Calculated properties

r2SCAN predicts that cubic MnFeAs [F-43m] has a compression modulus of 92 GPa.

r2SCAN gives BiInO3 [Pna21] (remark: with spin-orbit coupling) an energy relative to competing phases of 33 meV atom⁻¹.

r2SCAN gives triclinic SrPb2NdGaTi3O12 [P1] a calculated density of 6.82 g/cm3 and an energy relative to competing phases of 23 meV atom⁻¹.

r2SCAN+rVV10 predicts that a neutral Sb vacancy in SbCNS3F6 [P-1] has a change in total cell magnetization due to one vacancy of -3.6 μ_B.

RPBE predicts that a (001) slab of tetragonal Pd5S [I4/m] has a hydrogen adsorption energy calculated with the RPBE functional of -0.14 eV.

r2SCAN gives a neutral missing O atom in orthorhombic AgHgRu2O7 [Imma] (at the O-rich extreme) a formation energy of 0.94 eV.

r2SCAN predicts that the (111) surface of ZrFeSb [F-43m] has a surface energy γ of 1.47 J m⁻².

r2SCAN predicts that a (10-17) slab of rhombohedral Ti2TcFe [R-3m] has a surface energy γ of 2.76 J m⁻².

HSE06 gives orthorhombic ScAl3N4 [Amm2] a volume per atom of 11.4 Å3/atom.

r2SCAN+rVV10 gives a (110) slab of monoclinic In3Al7Sb10 [Cm] a surface energy γ of 0.62 J m⁻².

r2SCAN predicts that Sc4SeS4 [I4/m] has a volume per atom of 19.9 Å3/atom.

PBEsol gives tetragonal KYZrO4 [P-42_1m] a formation energy per atom of -3.14 eV per atom.

r2SCAN, averaged at 300 K, over all directions predicts that Ga2SiO5 [Pnnm] has an average hole effective mass of 5.75 m0.

HSE06 predicts that orthorhombic K3TaNb2O9 [Cmm2] has a computed lowest direct bandgap of 3.45 eV and a computed Eg (with SOC) of 3.08 eV.

RPBE gives the (001) surface of Mn5NiPd20I2 [P4mm] (slab: large) a hydrogen adsorption energy calculated with the RPBE functional of 0.01 eV.

r2SCAN predicts that triclinic MnGa3Nb11WO36 [P1] (remark: the magnetic order is undecided) has a saturation magnetic polarisation Js of 0.10 T.

HSE06 gives monoclinic MgNiIr5CdB2 [P2/m] a calculated density of 15.13 g/cm3 and an energy relative to competing phases of 58 meV atom⁻¹.

r2SCAN predicts that the (0001) surface of Zr4Au2C3 [R-3m] has a surface energy γ of 0.83 J m⁻².

r2SCAN gives tetragonal Pt2Be [P4/mmm] a total magnetic moment per atom of 0.00 μB/atom.

r2SCAN+rVV10 predicts that orthorhombic LaBiIn2S6 [Pmn2_1] has a volume per atom of 23.9 Å3/atom.

r2SCAN predicts that a (331) slab of cubic ScVFe2 [Fm-3m] has a surface energy γ of 1.76 J m⁻².

r2SCAN predicts that hexagonal Zr3Si2 [P6_3mc] (ISPIN = 1) has a volume per atom of 19.1 Å3/atom.

r2SCAN+U gives triclinic KFe4Si3O12 [P-1] a calculated density of 3.55 g/cm3.

r2SCAN gives hexagonal Ta6Au5C4 [P6_3/mmc] a formation energy per atom of -0.44 eV per atom.